Simulation summary

r²SCAN predicts that W<sub>Ti</sub> (next to 8 Ga and 4 Ti) in Ga<sub>5</sub>Ti<sub>3</sub> (Pmmm) (1 out of 12) has a unit-cell parameter a of 3.809 angstrom, a b-axis lattice constant of 3.993 angstrom, a c of 8.091 angstrom, a ⟨d⟩ from the doped site to its 12 NNs of 2.798 angstrom and a change in average atomic volume of -0.425 %.

r²SCAN predicts that Pt substituting for Sn in rutile SnO2 (P42/mnm) (1 in 8) has a unit-cell parameter a of 4.739 angstrom, a c of 3.208 angstrom, a ⟨d⟩ from the doped site to its 6 NNs of 2.029 angstrom and a change in average atomic volume of -1.148 %.